bare β-Si3N4(0001), surface Si atom (bonded to 3 N, and to Cl of the adsorbate; 0.3 Å below the adsorbate-free surface's top heavy atom; one of 3 alike) beside the adsorbed product of the step HfCl4 → HfCl3* + Cl*, coverage 0.67 per nm² / r2SCAN+rVV10 (remark: the surface is metastable, as it has a lower form; the product may have lower forms) / shortest bond length Si-N: 1.70 Å / longest bond length Si-N: 1.72 Å / bond length Si-Cl (to the adsorbate): 2.16 Å